According to r2SCAN+rVV10, SnTeSe (space group #12) (at 300 K) has a wavenumber below which modes carry 50% of the heat in a polycrystal with 100 nm grains of 54 cm⁻¹ and a wavenumber below which modes carry 90% of the heat in a polycrystal with 100 nm grains of 98 cm⁻¹.
At the r2SCAN+rVV10 level, Cr3MoSe8 (space group Pm) (at 300 K) shows a wavenumber below which modes carry 50% of the heat in a polycrystal with 100 nm grains of 75 cm⁻¹ and a wavenumber below which modes carry 90% of the heat in a polycrystal with 100 nm grains of 120 cm⁻¹.
According to DFT-r2SCAN, LiSiBO4 (space group I-4) (at 300 K) has a wavenumber below which modes carry 50% of the heat in a polycrystal with 100 nm grains of 167 cm⁻¹ and a wavenumber below which modes carry 90% of the heat in a polycrystal with 100 nm grains of 328 cm⁻¹.
According to r2SCAN+rVV10, Rb₃FeS₃ (space group #64) (at 300 K) has a wavenumber below which modes carry 50% of the heat in a polycrystal with 100 nm grains of 27 cm⁻¹ and a wavenumber below which modes carry 90% of the heat in a polycrystal with 100 nm grains of 74 cm⁻¹.
According to r2SCAN+U, NiIrTeO₆ (space group #163) (at 300 K) has a wavenumber below which modes carry 50% of the heat in a polycrystal with 100 nm grains of 88 cm⁻¹ and a wavenumber below which modes carry 90% of the heat in a polycrystal with 100 nm grains of 235 cm⁻¹.
At the DFT-r2SCAN level, Na₂HPO₄·H₂O (space group #2) (at 300 K) shows a wavenumber below which modes carry 50% of the heat in a polycrystal with 100 nm grains of 61 cm⁻¹ and a wavenumber below which modes carry 90% of the heat in a polycrystal with 100 nm grains of 178 cm⁻¹.
At the r2SCAN+rVV10 level, InTe2Se (space group P21/m) (at 300 K) shows a wavenumber below which modes carry 50% of the heat in a polycrystal with 100 nm grains of 57 cm⁻¹ and a wavenumber below which modes carry 90% of the heat in a polycrystal with 100 nm grains of 105 cm⁻¹.
According to DFT-r2SCAN, CaLaNS (space group R3m) (at 600 K) has a wavenumber below which modes carry 50% of the heat in a polycrystal with 100 nm grains of 81 cm⁻¹ and a wavenumber below which modes carry 90% of the heat in a polycrystal with 100 nm grains of 209 cm⁻¹.
According to DFT-r2SCAN, zircon-type LuPO4 (space group I41/amd) (at 300 K) has a wavenumber below which modes carry 50% of the heat in a polycrystal with 100 nm grains of 86 cm⁻¹ and a wavenumber below which modes carry 90% of the heat in a polycrystal with 100 nm grains of 208 cm⁻¹.
According to DFT-r2SCAN, Sr₂LuRuO₆ double perovskite (at 600 K) has a wavenumber below which modes carry 50% of the heat in a polycrystal with 100 nm grains of 63 cm⁻¹ and a wavenumber below which modes carry 90% of the heat in a polycrystal with 100 nm grains of 216 cm⁻¹.
At the r2SCAN+rVV10 level, AlTeS3 (space group P21/c) (at 300 K) shows a wavenumber below which modes carry 50% of the heat in a polycrystal with 100 nm grains of 46 cm⁻¹ and a wavenumber below which modes carry 90% of the heat in a polycrystal with 100 nm grains of 207 cm⁻¹.
At the r2SCAN+rVV10 level, Ca₄MgSe₅ (space group #166) (at 300 K) shows a wavenumber below which modes carry 50% of the heat in a polycrystal with 100 nm grains of 97 cm⁻¹ and a wavenumber below which modes carry 90% of the heat in a polycrystal with 100 nm grains of 146 cm⁻¹.
According to DFT-r2SCAN, CuGa₅Se₈ (space group #111) (at 600 K) has a wavenumber below which modes carry 50% of the heat in a polycrystal with 100 nm grains of 46 cm⁻¹ and a wavenumber below which modes carry 90% of the heat in a polycrystal with 100 nm grains of 89 cm⁻¹.
At the DFT-r2SCAN level, BaSiTeO₆ (space group #163) (at 300 K) shows a wavenumber below which modes carry 50% of the heat in a polycrystal with 100 nm grains of 96 cm⁻¹ and a wavenumber below which modes carry 90% of the heat in a polycrystal with 100 nm grains of 262 cm⁻¹.
According to DFT-r2SCAN, MgAs2O6 (space group P63/mcm) (at 600 K) has a wavenumber below which modes carry 50% of the heat in a polycrystal with 100 nm grains of 128 cm⁻¹ and a wavenumber below which modes carry 90% of the heat in a polycrystal with 100 nm grains of 405 cm⁻¹.
At the DFT-r2SCAN level, LuY₃O₆ (space group #5) (at 300 K) shows a wavenumber below which modes carry 50% of the heat in a polycrystal with 100 nm grains of 67 cm⁻¹ and a wavenumber below which modes carry 90% of the heat in a polycrystal with 100 nm grains of 150 cm⁻¹.
According to DFT-r2SCAN, Na₄Cd₂Si₃O₁₀ (space group #15) (at 600 K) has a wavenumber below which modes carry 50% of the heat in a polycrystal with 100 nm grains of 56 cm⁻¹ and a wavenumber below which modes carry 90% of the heat in a polycrystal with 100 nm grains of 237 cm⁻¹.
According to DFT-r2SCAN, Pd₂In (space group #62) (at 300 K) has a wavenumber below which modes carry 50% of the heat in a polycrystal with 100 nm grains of 59 cm⁻¹ and a wavenumber below which modes carry 90% of the heat in a polycrystal with 100 nm grains of 136 cm⁻¹.
According to DFT-r2SCAN, KCuPO4 (space group Cmce) (at 600 K) has a wavenumber below which modes carry 50% of the heat in a polycrystal with 100 nm grains of 57 cm⁻¹ and a wavenumber below which modes carry 90% of the heat in a polycrystal with 100 nm grains of 306 cm⁻¹.
At the r2SCAN+U level, Ag₂FeGaO₄ (space group #164) (at 600 K) shows a wavenumber below which modes carry 50% of the heat in a polycrystal with 100 nm grains of 114 cm⁻¹ and a wavenumber below which modes carry 90% of the heat in a polycrystal with 100 nm grains of 279 cm⁻¹.
At the DFT-r2SCAN level, BiAlRuO6 (space group P42nm) (at 600 K) shows a wavenumber below which modes carry 50% of the heat in a polycrystal with 100 nm grains of 87 cm⁻¹ and a wavenumber below which modes carry 90% of the heat in a polycrystal with 100 nm grains of 270 cm⁻¹.
At the DFT-r2SCAN level, Zr3N4 (space group R-3m) (at 300 K) shows a wavenumber below which modes carry 50% of the heat in a polycrystal with 100 nm grains of 125 cm⁻¹ and a wavenumber below which modes carry 90% of the heat in a polycrystal with 100 nm grains of 410 cm⁻¹.
At the r2SCAN+rVV10 level, Ga3AsSe3 (space group Cm) (at 300 K) shows a wavenumber below which modes carry 50% of the heat in a polycrystal with 100 nm grains of 61 cm⁻¹ and a wavenumber below which modes carry 90% of the heat in a polycrystal with 100 nm grains of 104 cm⁻¹.
At the r2SCAN+U level, CoPtF₆ (space group #163) (at 300 K) shows a wavenumber below which modes carry 50% of the heat in a polycrystal with 100 nm grains of 66 cm⁻¹ and a wavenumber below which modes carry 90% of the heat in a polycrystal with 100 nm grains of 177 cm⁻¹.
At the DFT-r2SCAN level, Ca₂RhTiO₆ (space group #14) (at 300 K) shows a wavenumber below which modes carry 50% of the heat in a polycrystal with 100 nm grains of 99 cm⁻¹ and a wavenumber below which modes carry 90% of the heat in a polycrystal with 100 nm grains of 218 cm⁻¹.
According to r2SCAN+U, K₂LiMnO₄ (space group #12) (at 300 K) has a wavenumber below which modes carry 50% of the heat in a polycrystal with 100 nm grains of 63 cm⁻¹ and a wavenumber below which modes carry 90% of the heat in a polycrystal with 100 nm grains of 173 cm⁻¹.
According to r2SCAN+U, MgFeCrO₄ (space group #74) (at 600 K) has a wavenumber below which modes carry 50% of the heat in a polycrystal with 100 nm grains of 107 cm⁻¹ and a wavenumber below which modes carry 90% of the heat in a polycrystal with 100 nm grains of 288 cm⁻¹.
At the DFT-r2SCAN level, YVS3 (space group Pnma) (at 600 K) shows a wavenumber below which modes carry 50% of the heat in a polycrystal with 100 nm grains of 68 cm⁻¹ and a wavenumber below which modes carry 90% of the heat in a polycrystal with 100 nm grains of 204 cm⁻¹.
At the DFT-r2SCAN level, LaMnSbO (space group #129) (at 300 K) shows a wavenumber below which modes carry 50% of the heat in a polycrystal with 100 nm grains of 68 cm⁻¹ and a wavenumber below which modes carry 90% of the heat in a polycrystal with 100 nm grains of 287 cm⁻¹.
At the r2SCAN+rVV10 level, In2TeS2 (space group I41md) (at 300 K) shows a wavenumber below which modes carry 50% of the heat in a polycrystal with 100 nm grains of 33 cm⁻¹ and a wavenumber below which modes carry 90% of the heat in a polycrystal with 100 nm grains of 129 cm⁻¹.
At the DFT-r2SCAN level, BaLa₂ZnS₅ (space group #140) (at 300 K) shows a wavenumber below which modes carry 50% of the heat in a polycrystal with 100 nm grains of 48 cm⁻¹ and a wavenumber below which modes carry 90% of the heat in a polycrystal with 100 nm grains of 152 cm⁻¹.
At the DFT-r2SCAN level, GaGeO₃ (space group #162) (at 300 K) shows a wavenumber below which modes carry 50% of the heat in a polycrystal with 100 nm grains of 97 cm⁻¹ and a wavenumber below which modes carry 90% of the heat in a polycrystal with 100 nm grains of 218 cm⁻¹.